First-principles data

According to DFT (PBEsol), the band of the rock of CH3 bonded to Si (mixed with the wag of SiH2 bonded to C and Si; Si-C stretch of CH3 bonded to Si; the lower in wavenumber of 2 such; one mode per cell) at the reacting site before the step SiH2CH3* → SiH* + CH4(g) (at two bonded surface atoms (Si-SiH2CH3 and Si-H)) on otherwise H-covered Si(110) (1.3 nm² cell) has a harmonic vibrational frequency of 639 cm^-1.
At the r²SCAN+rVV10 level, the band of the Si-O stretch of O bonded to Hf and Si (the higher in wavenumber of 2 such; one mode per cell) at the reacting site after the step O-H* + O-Hf(NEtMe)3* → (O)2Hf(NEtMe)2* + HNEtMe (earlier: Hf(NEtMe)4 binds at O-H and loses NEtMe as HNEtMe) on amorphous SiO2 with 4.1 OH per nm² (1.5 nm² cell) (remark: such values missed their lab check in r2SCAN+rVV10; one small patch, and a learned potential made the glass; the product may have lower forms) shows a harmonic vibrational frequency of 1031 cm^-1 and a harmonic wavenumber after deuteration (H → D) of 1020 cm^-1.